compound & symmetry & system & theory & remark & result \\
\hline
Sn$_3$Se$_4$ & P2$_1$/c, monoclinic & - & rVV10 & - & formation energy -0.3 eV atom⁻¹ \\
Ti$_3$TaAl$_2$C$_2$ & P3m1, trigonal & +1.5% biaxial strain parallel to (10-10) & PET-OMAD-S (machine-learned potential) & - & elastic strain energy 6.080 meV per atom; average of the two in-plane principal stresses (tension taken as positive) 4.499 GPa \\
Al$_2$InAs$_3$ & Cmc2$_1$, orthorhombic & under uniaxial strain of +0.75% in the [001] direction & MACE-MPA-0 (machine-learned potential) & - & cell volume per atom 25 Å³ per atom \\
lakargiite (CaZrO$_3$) & - & ε = +1.6% along [010], all other strain components zero & DFT-PBEsol & - & median of the energy distribution of optical transitions 7.794 eV; elastic strain energy 2.544 meV per atom; uniaxial stress σ (positive in tension) 4.394 GPa \\
CdClI & C2/m, monoclinic & - & PBEsol+D3(BJ) & - & formation energy -1.2 eV atom⁻¹ \\
AgZnNbO$_4$ & I-4, tetragonal & +0.75% biaxial strain parallel to (001) & SG4 & - & cell volume per atom 16 Å³ per atom \\
In$_2$BAl$_5$N$_8$ & Cm, monoclinic & - & DFT-r2SCAN & - & calculated band gap 2.4 eV \\
Ac$_2$HfN$_2$O$_2$ & I4/mmm, tetragonal & - & DFT-PBEsol & doubtful & m$_e$* 0.25 mₑ \\
In$_2$Ga$_2$PSb$_3$ & P3m1, trigonal & -0.8% biaxial strain parallel to (0001) & DFT-PBEsol & - & cell volume per atom 29 Å³ per atom \\
YZn$_4$Ga$_2$ & Cmmm, orthorhombic & pressurized to 5 GPa & DFT-PBEsol & - & K$_0$ 109 GPa \\
alpha-Ga$_4$GeO$_8$ & - & under uniaxial strain of +3% in the [010] direction & DFT-r2SCAN & - & elastic strain energy 8.530 meV per atom; uniaxial stress σ (positive in tension) 8.355 GPa \\
AuCuZn2 & Pmmn & -1.6% biaxial strain in the (001) plane & DFT-HSE06 & - & density of electronic states g(E) within roughly 0.2 eV on either side of the Fermi level 0.210 states/eV per atom \\
V$_2$CrS$_4$Se$_2$ & P3m1, trigonal & - & rev-vdW-DF2 & - & density of electronic states g(E) within roughly 0.2 eV on either side of the Fermi level 0.504 states/eV per atom; spin polarization near the Fermi level -29.25 %; maximum atom-resolved spin moment 0.691 μ_B \\
Ba$_3$Ca$_3$CdAu$_4$ & Cm, monoclinic & - & PET-MAD-S 1.6 (machine-learned potential) & - & cell volume per atom 31 Å³ per atom \\
ordered FeAl$_{1.5}$Ga$_{0.5}$ & C2, monoclinic & - & DFT-PBEsol & without LO-TO splitting & highest phonon wavenumber at q = 0 (without LO–TO splitting) 483 cm^-1 \\
C$_4$H$_3$OsO$_4$P & Cc, monoclinic & same cell size and shape as C$_4$H$_3$FeO$_4$P & DFT-PBEsol & - & m$_e$* 3.09 mₑ \\